Computed values

Compound; Space group; Case; Method; Remark; Result
W4Mo3(11-20) surface; R3m, no. 160; film thickness 4.4 Å; hybrid DFT (HSE06); -; DOS within ~0.2 eV of E_F 0.668 states/eV per atom
V4InAlC2(11-20) surface; P-6m2, no. 187; film thickness 5.9 Å; r2SCAN+D3(BJ)-ATM; -; DOS within ~0.2 eV of E_F 0.534 states/eV per atom
Mo2Zn; P-3m1, no. 164; -; DFT (LDA); -; "DOS within ~0.2 eV of E_F 0.399 states/eV per atom; avg. Fermi velocity v_F 5.692 10⁵ m/s"
Ti6In2N(10-10) surface; P-3m1, no. 164; film thickness 5.1 Å; hybrid DFT (HSE06); -; DOS within ~0.2 eV of E_F 0.888 states/eV per atom
Al5S8; F-43m; (001) surface, 9.8 Å film; DFT-PBEsol; -; DOS within ~0.2 eV of E_F 0.311 states/eV per atom
CaMg2Cu2(110) surface; Cmc2_1, no. 36; film thickness 8.1 Å; DFT (LDA); -; DOS within ~0.2 eV of E_F 0.561 states/eV per atom
MoCo3Al2; P4/mmm, no. 123; -; DFT-PBEsol; -; DOS within ~0.2 eV of E_F 0.491 states/eV per atom
SrMg2Ag2Sn2; R-3m, no. 166; -; r2SCAN+D3(BJ); -; DOS within ~0.2 eV of E_F 0.220 states/eV per atom
Co2NiAg(100) surface; I4/mmm, no. 139; film thickness 5.4 Å; DFT (r2SCAN); -; "DOS within ~0.2 eV of E_F 0.942 states/eV per atom; spin polarisation near the Fermi level -68.01 %; maximum atom-resolved spin moment 2.109 μB"
YSi2; -; (10-11) film, about 8 Å thick, with Ga for the outermost Si; HISS; -; DOS within ~0.2 eV of E_F 0.330 states/eV per atom
YNbN2; P63/mmc; (11-20) surface, 7.9 Å film; DFT (LDA); -; DOS within ~0.2 eV of E_F 0.525 states/eV per atom
Hf2Pd2Au; Cmcm, no. 63; -; OFR2; -; DOS within ~0.2 eV of E_F 0.544 states/eV per atom
V5Al4; I4/mmm, no. 139; -; DFT-PBEsol; -; "DOS within ~0.2 eV of E_F 0.580 states/eV per atom; Voigt–Reuss–Hill shear modulus 80.76 GPa; aggregate Young's modulus Y (VRH) 205.3 GPa; single-crystal elastic constant C11 226.7 GPa; single-crystal elastic constant C12 101.9 GPa; single-crystal elastic constant C13 123.7 GPa"
BaTeSe; Imm2, no. 44; -; r2SCAN+SOC; -; DOS within ~0.2 eV of E_F 0.200 states/eV per atom
η-manganese(II) nitride(101) surface; -; film thickness 10.9 Å; DFT-PBEsol; "not the ground state; doubtful: the cells may be in different spin or electronic states, so their differences needn't come from the stated change"; "DOS within ~0.2 eV of E_F 0.838 states/eV per atom; spin polarisation near the Fermi level 11.92 %; maximum atom-resolved spin moment 2.173 μB"
LaAgAl4Ge2; R-3m, no. 166; -; DFT (r2SCAN); -; DOS within ~0.2 eV of E_F 0.209 states/eV per atom
In3AlSb4; C2/m; (100) surface, 14.0 Å film; hybrid DFT (HSE06); doubtful; DOS within ~0.2 eV of E_F 0.324 states/eV per atom
MoCoGa(110) surface; I4mm, no. 107; film thickness 13.7 Å; vdW-DF2; -; "DOS within ~0.2 eV of E_F 0.847 states/eV per atom; spin polarisation near the Fermi level 19.91 %; maximum atom-resolved spin moment 0.492 μB"
Nb6WPt(100) surface; I4/mmm, no. 139; film thickness 11.4 Å; WC; -; DOS within ~0.2 eV of E_F 1.010 states/eV per atom
TaNbSn(100) surface; I4mm, no. 107; film thickness 5.3 Å; hybrid DFT (HSE06); -; DOS within ~0.2 eV of E_F 0.727 states/eV per atom
Ir3RhIn4; I4/mmm, no. 139; -; DFT (r2SCAN); -; DOS within ~0.2 eV of E_F 0.476 states/eV per atom
Ti2V2GaS8(110) surface; Imm2, no. 44; film thickness 9.7 Å; DFT (r2SCAN); -; "DOS within ~0.2 eV of E_F 0.144 states/eV per atom; spin polarisation near the Fermi level 76.12 %; maximum atom-resolved spin moment 1.974 μB"
BaAg2Sn2; I4/mmm; (100) surface, 9.6 Å film; PBEsol+D3(BJ); -; DOS within ~0.2 eV of E_F 0.467 states/eV per atom
SrAu3Si2(100) surface; C2/m, no. 12; film thickness 7.3 Å; r2SCAN+D3(BJ)-ATM+SOC; -; DOS within ~0.2 eV of E_F 0.352 states/eV per atom